We ran r2SCAN on MgTa2O6 (C2/m) and found that its mean distance from the Ta site to its 5 nearest neighbours is 1.960 Å.